Simulation summary

compound, space group, expt., theory, result
GeAs2, Pbam, -, r²SCAN and r²SCAN+rVV10, ε_inf 12.4; ionic dielectric constant 0.71; refractive index 3.53; optical birefringence 0.321; reflectance in the transparent region below the gap 0.311; electronic polarisability 13.6 Å³ per formula unit
C10H8O6Zn, "C2/c, #15", -, r²SCAN and r²SCAN+rVV10, ε_inf 2.83; ionic dielectric constant 1.25; refractive index 1.68; optical birefringence 0.268; reflectance in the transparent region below the gap 0.065; electronic polarisability 22.7 Å³ per formula unit
NaNi(SO4)F·2H2O, "P21/m, #11", -, HSE, ε_inf 2.38; refractive index 1.54; optical birefringence 0.042; reflectance in the transparent region below the gap 0.046; electronic polarisability 10.0 Å³ per formula unit
PbFCl-type LaSF, -, "refractive index 2.06 (tetragonal, PbFCl type, least principal value, immersion)", r²SCAN, ε_inf 5.20; ionic dielectric constant 11.8; refractive index 2.28; optical birefringence 0.229; reflectance in the transparent region below the gap 0.152; electronic polarisability 7.98 Å³ per formula unit
Cs2Hg3I8, "Cm, #8", -, r²SCAN and r²SCAN+rVV10, ε_inf 4.24; ionic dielectric constant 4.92; refractive index 2.06; optical birefringence 0.068; reflectance in the transparent region below the gap 0.120; electronic polarisability 71.9 Å³ per formula unit
BaMg2Sb2, P-3m1, -, HSE, ε_inf 8.77; refractive index 2.96; optical birefringence 0.009; reflectance in the transparent region below the gap 0.245; electronic polarisability 27.7 Å³ per formula unit
Ba12Cl5F19, "P-62m, #189", -, r²SCAN, ε_inf 2.61; ionic dielectric constant 7.29; refractive index 1.62; optical birefringence 0.008; reflectance in the transparent region below the gap 0.055; electronic polarisability 61.0 Å³ per formula unit
Mn3TiO8, "P63mc, #186", -, r²SCAN+U and HSE06, ε_inf 6.27; ionic dielectric constant 12.5; refractive index 2.50; optical birefringence 0.305; reflectance in the transparent region below the gap 0.184; electronic polarisability 19.0 Å³ per formula unit